Relaxed structures from a DFT study of a Ga vacancy near the interface of SiO2 on the polar faces of Al0.25Ga0.75N

They can include metastable forms and reference structures, such as a clean host or a free molecule. Learned potentials proposed many of the starting structures, and made any amorphous part.

A periodic cell (Al40Ga117H12N150O146Si66, charge +4, net moment 1 μB), relaxed in HSE06:
531
Lattice="11.0371 11.4701 0 -11.9201 11.4701 0 0.8757 -0.6175 24.9292" pbc="T T T"
N 2.325 8.829 0.449
N 1.896 20.249 0.406
N -2.961 7.143 0.485
N -6.784 10.993 0.505
N -3.415 18.63 0.489
N -6.035 7.906 0.648
N 4.647 11.053 0.594
N -2.045 4.137 0.718
N 3.317 5.71 0.727
N 0.185 6.424 0.713
N 5.442 7.924 0.695
Ga -8.104 12.307 0.694
N -2.507 15.606 0.678
N 5.826 16.337 0.744
N 2.877 17.155 0.707
N -0.269 17.885 0.688
N -0.697 9.54 0.847
N -3.664 10.297 0.84
N 0.613 14.845 0.845
N -5.67 16.349 0.75
N -1.173 20.992 0.822
N 1.067 3.341 0.934
N 7.8 10.313 0.879
N -9.984 11.831 0.868
N 1.465 11.876 0.869
N -1.527 12.586 0.925
N -4.68 13.356 0.862
N 6.835 13.357 0.892
N -1.004 1.128 1.034
N 3.726 14.143 0.951
N -7.767 14.152 0.971
Ga -7.364 9.249 1.137
Al 0.619 21.461 1.144
Ga -1.166 7.696 1.224
Ga 4.113 9.298 1.214
Ga -3.869 16.864 1.233
Ga 1.495 18.444 1.239
Ga -1.619 19.141 1.215
Ga -0.306 4.691 1.338
Ga -3.432 5.387 1.255
Ga 1.934 7.046 1.255
Ga -4.232 8.48 1.271
Ga 7.234 8.501 1.307
Al 1.076 10.06 1.27
Ga -5.086 11.528 1.281
Ga 3.325 12.302 1.312
Ga -0.748 16.139 1.325
Al 4.599 17.608 1.348
Ga -2.423 2.379 1.437
Ga 2.805 3.994 1.416
Al 5.04 6.179 1.373
Al -1.957 10.84 1.419
Al 9.511 10.835 1.435
Ga 6.362 11.545 1.36
Al 0.173 13.108 1.45
Ga -2.877 13.844 1.393
Ga 2.371 15.409 1.413
Ga -5.968 14.632 1.49
Ga 5.496 14.618 1.498
Al 0.71 1.59 1.55
N 0.614 21.152 3.057
N -3.429 5.442 3.247
N 1.967 7.045 3.249
N -1.203 7.726 3.206
N -4.315 8.478 3.236
N -7.359 9.194 3.18
N 4.12 9.229 3.222
N 1.11 9.992 3.195
N -3.86 16.916 3.227
N 1.549 18.438 3.237
N -1.639 19.16 3.203
N -0.307 4.7 3.288
N 5.022 6.225 3.281
N 7.176 8.479 3.261
N -2.021 10.796 3.296
N 9.472 10.787 3.321
N -5.159 11.569 3.256
N 6.351 11.555 3.312
N 3.3 12.317 3.286
N 0.193 13.108 3.315
N -2.949 13.865 3.34
N 2.383 15.442 3.348
N -0.74 16.141 3.274
N 4.579 17.66 3.257
N -2.453 2.394 3.379
N 2.799 4.072 3.357
N -5.989 14.686 3.404
N 5.493 14.661 3.412
N 0.815 1.572 3.513
Ga -1.169 20.931 3.846
Ga -2.087 4.214 3.945
Al 3.266 5.856 3.912
Ga 0.164 6.521 3.88
Ga -2.95 7.215 3.894
Al -6.014 7.912 3.853
Al 5.437 8.009 3.871
Al 2.392 8.79 3.884
Ga -0.675 9.505 3.858
Ga -3.759 10.247 3.897
Ga 7.657 10.266 3.922
Ga 4.584 11.022 3.927
Ga 1.522 11.801 3.876
Ga -1.577 12.594 3.922
Ga 3.699 14.108 3.945
Ga 0.605 14.892 3.94
Ga -2.51 15.67 3.918
Al 5.896 16.423 3.919
Al -5.551 16.499 3.919
Al 2.841 17.175 3.895
Ga -0.269 17.921 3.862
Ga -3.401 18.686 3.891
Al 1.984 20.148 3.868
Ga 1.039 3.586 4.006
Ga -6.649 10.734 3.987
Ga 9.851 12.55 3.993
Ga -4.686 13.341 3.978
Ga 6.78 13.333 3.979
N -10.003 12.497 4.144
Ga -7.716 14.546 4.077
N -10.023 12.296 5.387
N 3.236 5.78 5.808
N 0.184 6.484 5.846
N -2.956 7.26 5.842
N -6.07 8.038 5.756
N 5.42 8.035 5.78
N 2.408 8.756 5.808
N -0.703 9.527 5.803
N -3.867 10.319 5.846
N -6.903 11.011 5.839
N 1.502 11.816 5.819
N 5.887 16.449 5.812
N -5.591 16.455 5.807
N 2.807 17.216 5.794
N -0.252 17.924 5.837
N -3.401 18.719 5.841
N 1.97 20.206 5.785
N -1.154 20.989 5.79
N 0.982 3.525 5.895
N -2.04 4.229 5.883
N 7.63 10.311 5.875
N 4.605 11.012 5.887
N -1.599 12.588 5.853
N 9.833 12.588 5.895
N -4.732 13.315 5.896
N 6.743 13.314 5.907
N 3.678 14.118 5.881
N -7.794 14.176 5.893
N 0.559 14.916 5.869
N -2.477 15.688 5.862
Al 1.924 7.018 6.433
Ga -2.038 10.791 6.449
Ga -8.173 12.364 6.409
Al 1.496 18.389 6.421
Ga 0.482 1.757 6.498
Ga 2.757 4.033 6.516
Al -0.328 4.766 6.483
Ga -3.408 5.482 6.528
Ga 5.02 6.271 6.519
Ga -1.179 7.774 6.472
Ga -4.298 8.512 6.499
Ga 7.171 8.514 6.511
Al -7.335 9.229 6.478
Al 4.144 9.266 6.462
Ga 1.059 10.047 6.466
Ga 9.409 10.78 6.485
Al -5.122 11.575 6.501
Al 6.32 11.561 6.497
Ga 3.261 12.312 6.487
Ga 0.184 13.092 6.475
Ga -2.917 13.872 6.46
Ga 8.495 13.897 6.484
Ga -5.965 14.689 6.528
Ga 5.447 14.662 6.497
Ga 2.345 15.412 6.458
Al -0.731 16.157 6.453
Ga -3.829 16.938 6.525
Ga 4.575 17.708 6.509
Ga -1.64 19.173 6.469
Ga 0.539 21.2 6.542
N -0.297 4.686 8.349
N 1.931 6.973 8.323
N -8.272 12.363 8.331
N -0.735 16.146 8.33
N 1.491 18.445 8.304
N 0.654 1.586 8.382
N 2.808 3.939 8.407
N -1.201 7.785 8.41
N -7.301 9.243 8.358
N 4.18 9.239 8.371
N -10.402 10.104 8.385
N 1.067 10.103 8.424
N -2.045 10.774 8.375
N 9.444 10.769 8.396
N -5.172 11.586 8.37
N 6.323 11.585 8.386
N 3.233 12.362 8.433
N 0.209 13.052 8.412
N -2.945 13.86 8.369
N 8.536 13.866 8.387
N -6.053 14.705 8.445
N 5.425 14.707 8.442
N 2.369 15.398 8.387
N -1.633 19.253 8.402
N -3.445 5.457 8.469
N -6.42 6.258 8.489
N 5.062 6.254 8.498
N -4.347 8.493 8.451
N 7.138 8.488 8.464
N -3.884 16.92 8.465
Ga 2.382 8.773 8.937
Al -7.806 14.162 8.935
Al 3.675 14.151 8.949
Ga 1.96 20.215 8.949
Ga -2.069 4.181 9.035
Ga 0.123 6.488 8.963
Ga -3.813 10.286 9.011
Ga 7.651 10.289 9.024
Ga -6.924 11.054 9.025
Ga 4.56 11.051 9.041
Al -9.963 11.858 9.04
Ga -1.606 12.575 8.978
Ga 9.852 12.576 8.991
Ga -4.703 13.386 9.038
Ga 6.76 13.388 9.041
Ga 0.592 14.862 9.042
Ga -2.499 15.64 9.023
Ga 2.837 17.155 9.044
Ga -0.318 17.934 8.95
Ga 1.024 3.415 9.058
Ga 3.276 5.717 9.059
Ga -2.962 7.25 9.115
Ga -0.698 9.553 9.097
Al 1.52 11.847 9.062
Al 5.879 16.428 9.147
Ga -3.408 18.716 9.117
Ga -1.165 21.012 9.122
Al -6.047 8.01 9.162
Al 5.422 8.021 9.167
Al -5.598 16.438 9.154
N -7.835 14.192 10.756
N 3.646 14.207 10.777
N -2.044 4.113 10.932
N 0.158 6.498 10.876
N 2.36 8.694 10.865
N -3.782 10.3 10.916
N 7.703 10.299 10.927
N -1.624 12.592 10.871
N 9.865 12.591 10.875
N -2.488 15.58 10.923
N -0.283 17.967 10.861
N 1.914 20.163 10.856
N 0.989 3.312 10.98
N 3.2 5.733 11.024
N -2.946 7.252 11.045
N -6.958 11.037 10.991
N 4.534 11.033 11.019
N -9.916 11.867 10.97
N 1.558 11.869 11.005
N -4.669 13.39 10.972
N 6.816 13.395 10.981
N 0.547 14.784 10.98
N 2.759 17.204 11.012
N -3.38 18.72 11.046
N -6.139 8.09 11.135
N 5.345 8.085 11.147
N -0.648 9.593 11.086
N -5.608 16.407 11.099
N 5.873 16.411 11.097
N -1.079 21.065 11.087
Al 1.873 6.966 11.222
Al 1.431 18.425 11.218
Ga -0.287 4.682 11.537
Ga -5.123 11.585 11.517
Ga 6.354 11.59 11.529
Ga -8.106 12.49 11.538
Ga 3.37 12.486 11.53
Ga -0.725 16.143 11.529
Al 0.552 1.541 11.558
Ga 2.749 3.898 11.647
Ga -10.29 10.069 11.613
Ga 1.184 10.066 11.603
Ga -2.044 10.843 11.571
Ga 9.433 10.842 11.586
Al 0.106 13.01 11.559
Al -2.894 13.845 11.553
Al 8.585 13.848 11.559
Ga -6.104 14.559 11.577
Ga 5.376 14.559 11.588
Ga -3.319 5.416 11.673
Ga -4.26 8.55 11.689
Ga 7.219 8.55 11.694
Al -7.535 9.345 11.655
Al 3.942 9.348 11.669
Ga 2.306 15.364 11.652
Ga -3.758 16.881 11.669
Ga 4.973 6.226 11.819
Ga -1.15 7.752 11.753
Ga 4.531 17.691 11.807
Ga -1.586 19.21 11.753
O 4.609 13.448 13.025
O -6.885 13.45 13.015
O -8.828 9.762 13.096
O 2.674 9.758 13.111
O 0.253 0.908 13.157
H 2.814 3.763 13.165
O -0.224 12.394 13.159
O -2.608 13.605 13.237
O 8.913 13.602 13.236
H 2.357 15.27 13.173
O -0.086 5.145 13.265
H -0.95 7.857 13.272
O -5.011 11.39 13.28
O 6.512 11.416 13.292
O -0.538 16.645 13.251
H -1.368 19.344 13.267
O -2.771 5.248 13.373
O -3.22 16.726 13.372
O -3.964 8.921 13.45
O 7.532 8.926 13.452
O 4.968 6.031 13.632
O 4.531 17.516 13.623
O -2.419 11.046 13.71
O 9.094 11.039 13.702
Si -4.001 10.411 14.039
Si 7.501 10.415 14.042
Si 9.882 12.545 13.953
Si -1.63 12.552 13.953
Si -1.39 5.229 14.199
Si -1.836 16.714 14.193
O 3.252 7.687 14.588
Si -6.74 13.748 14.637
Si 4.747 13.737 14.644
O 2.816 19.168 14.579
Si -8.495 9.276 14.679
Si 3.008 9.272 14.686
O -5.557 14.879 14.749
O 5.932 14.867 14.763
O -7.109 10.046 14.897
O 4.412 10.011 14.904
Si 4.12 6.357 14.967
Si 3.68 17.831 14.957
O -8.209 14.19 15.135
O 3.278 14.194 15.137
O -1.319 3.984 15.216
O -1.385 6.539 15.178
O -1.755 15.466 15.204
O 2.54 16.702 15.228
O -1.836 18.023 15.175
O 2.986 5.225 15.254
O -0.826 1.445 15.481
O -6.333 12.486 15.536
O 5.139 12.468 15.544
O -1.294 12.926 15.48
O -4.583 10.482 15.556
O 6.927 10.489 15.559
O 1.149 3.234 15.699
O 0.707 14.701 15.68
Si 2.678 3.746 15.838
O -9.604 9.532 15.82
O 1.908 9.543 15.833
Si -6.131 10.921 15.843
Si 2.236 15.222 15.819
O -3.734 5.583 15.879
Si 5.372 10.906 15.851
O -4.182 17.061 15.873
Si -0.414 2.943 16.018
Si -0.855 14.419 16.006
Si -4.816 15.549 16.045
Si 6.667 15.542 16.056
O -6.462 6.593 16.325
O 5.02 6.596 16.331
Si -2.539 6.655 16.287
Si -2.988 18.132 16.287
O -2.834 8.254 16.52
O 8.631 8.258 16.528
O -0.539 9.625 16.642
O -3.801 14.49 16.718
O 7.678 14.481 16.734
O -1.002 21.106 16.659
O -6.018 15.749 17.113
O 5.462 15.749 17.121
Si 0.983 9.377 17.172
Si 0.521 20.84 17.169
Si -1.986 9.373 17.344
O -6.635 10.594 17.333
O 4.888 10.56 17.342
O 2.971 3.764 17.406
Si 9.469 9.378 17.36
O 2.517 15.266 17.385
O -0.876 3.039 17.576
O -2.839 10.731 17.61
O 8.621 10.733 17.638
O -1.317 14.521 17.565
Si 5.573 5.769 17.651
O -2.03 6.161 17.742
Si 5.129 17.24 17.651
O -2.474 17.632 17.738
O 1.103 7.918 17.914
O 0.64 19.382 17.911
Si -2.433 2.958 18.073
Si -2.873 14.433 18.057
O -10.043 10.505 18.249
O 1.429 10.518 18.253
O -4.576 6.275 18.48
O 6.903 6.271 18.481
O 4.379 5.629 18.721
Si 2.687 16.071 18.75
O 3.934 17.108 18.72
Si 3.131 4.597 18.756
O -1.584 8.905 18.847
O -3.076 13.051 18.846
Si -3.071 5.765 18.916
Si -6.544 11.006 18.89
Si 4.935 10.993 18.897
Si -3.437 11.492 18.929
O 8.409 13.052 18.872
Si -3.512 17.234 18.915
O -2.045 20.369 18.86
O 1.823 5.516 18.998
Si 8.029 11.498 18.96
O 1.383 16.996 19.007
O -2.922 4.155 19.066
O -5.007 11.339 19.14
O 4.057 12.343 19.115
O -3.364 15.623 19.059
O 6.462 11.358 19.174
O -7.395 12.365 19.167
Si 1.389 7.049 19.276
Si 0.93 18.519 19.276
O 3.418 3.425 19.829
O -7.034 9.721 19.774
O 4.451 9.71 19.783
Si -10.239 11.086 19.759
Si 1.252 11.079 19.775
O 2.961 14.885 19.799
O 2.095 1.169 19.941
O 2.611 7.782 20.035
O 1.676 12.624 19.985
O 2.137 19.284 20.036
Si -8.349 13.315 20.079
Si 3.156 13.309 20.069
Si -1.52 9.834 20.179
Si 9.948 9.831 20.188
O -0.274 10.848 20.219
O 11.2 10.842 20.208
O -2.586 6.479 20.281
O 0.095 6.896 20.263
O -2.807 10.79 20.25
O 8.67 10.792 20.274
O -3.033 17.949 20.282
O -0.359 18.357 20.266
Si -8.218 9.111 20.692
Si 3.277 9.086 20.709
O 2.154 10.24 20.821
O -9.318 10.287 20.829
Si -1.302 7.118 21.028
Si -1.752 18.588 21.036
O -1.473 8.705 21.322
O -1.897 20.178 21.333
O 3.921 13.358 21.495
O -7.67 13.32 21.564
O -6.091 11.237 22.031
O 5.385 11.217 22.087
O 3.661 8.65 22.243
O -7.822 8.696 22.233
O -1.356 6.44 22.544
Si -6.662 12.62 22.565
Si 4.829 12.627 22.579
O -1.819 17.92 22.555
O -5.299 8.558 23.061
O 5.363 4.169 23.238
O 6.179 8.633 23.18
O 4.957 15.67 23.218
O 1.166 18.709 23.21
O 0.042 4.244 23.326
O 1.58 7.302 23.269
Ga -5.328 10.293 23.332
O -0.437 15.708 23.272
O -2.655 4.11 23.42
O 2.777 4.68 23.374
O -4.057 6.203 23.382
O -1.718 13.34 23.407
O -5.536 13.387 23.435
O 6.018 13.403 23.378
O -3.132 15.524 23.376
O 2.338 16.113 23.354
O -4.499 17.71 23.414
O 1.559 0.849 23.487
O -1.271 1.897 23.456
O 4.71 6.598 23.55
Si 2.722 8.377 23.544
Ga 6.046 10.375 23.517
O -3.635 10.865 23.545
O 1.139 12.344 23.518
O 4.234 18.064 23.527
Si 2.302 19.768 23.514
O -2.742 8.278 23.6
O 8.755 8.327 23.602
O 7.791 10.906 23.606
Ga 0.771 16.981 23.648
Ga 1.216 5.565 23.669
Si -2.497 6.685 23.66
O -9.506 9.765 23.736
O 2.029 9.854 23.696
O -1.073 10.298 23.654
O 10.366 10.351 23.739
O 3.721 12.111 23.733
Ga -4.885 15.205 23.711
Ga 6.611 15.166 23.71
Si -2.944 18.213 23.673
Si -1.24 3.452 23.829
Si 4.227 5.075 23.845
Si -5.305 7.181 23.791
Si 6.176 7.231 23.844
O -7.774 11.985 23.753
Si -1.701 14.891 23.786
Si 3.786 16.514 23.83
Ga -0.178 0.596 23.938
Ga -0.6 12.032 23.861
Si -2.544 9.802 23.996
Si 8.877 9.848 24.04
Si -9.261 11.326 24.002
Si 2.312 11.407 24.035
H -0.409 20.472 24.737
H 1.945 2.667 24.839
H 0.132 9.023 24.756
H -3.826 12.738 24.766
H 7.681 12.71 24.797
H 1.518 14.2 24.751
H 4.703 13.554 24.867
H -6.735 13.724 24.896
